Sn2CdI6 (C2/m) | HSE06+D3 | a-axis length: 16.37 angstrom | unit-cell edge length b: 4.430 angstrom | cell length c: 10.52 angstrom | ρ_calc: 4.995 g cm⁻³ | average nearest-neighbor distance: 3.076 angstrom | β (conventional cell): 104.6 °
BC8 Si, carbon substitutional, substitution level 1/64 | r²SCAN | a-axis length: 6.604 angstrom | average distance from the dopant site to its 4 nearest neighbors: 2.008 angstrom | ΔV/V (per-atom volumes): -1.893 %
Sn3AgPd12 (P4/mmm), bismuth-on-tin substitution (site 1 of 2), substitution level 1/6 | r²SCAN | a-axis length: 4.017 angstrom | cell length c: 15.90 angstrom | average distance from the dopant site to its 12 nearest neighbors: 2.868 angstrom | ΔV/V (per-atom volumes): 0.922 %
GaNi2O4 (I41/amd), copper-on-nickel substitution, substitution level 1/8 | r²SCAN (remark: doubtful) | a-axis length: 5.792 angstrom | cell length c: 8.221 angstrom | average distance from the dopant site to its 6 nearest neighbors: 1.994 angstrom | ΔV/V (per-atom volumes): 0.380 %
Al4CuNiCo2 (P4/mmm) | PBEsol | a-axis length: 5.751 angstrom | cell length c: 2.846 angstrom
Mo2SSe2Te, sheet | r²SCAN | a-axis length: 3.342 angstrom | unit-cell edge length b: 5.763 angstrom | geometric thickness (center to center of the outermost atoms): 3.580 angstrom
InTi2 (Cmcm) | r²SCAN | a-axis length: 3.133 angstrom | unit-cell edge length b: 14.55 angstrom | cell length c: 4.840 angstrom
TaTiMg (P4/nmm), aluminum-on-magnesium substitution, Al doping level: 25% | r²SCAN | a-axis length: 3.284 angstrom | cell length c: 10.37 angstrom | average distance from the dopant site to its 13 nearest neighbors: 3.080 angstrom | ΔV/V (per-atom volumes): -2.984 %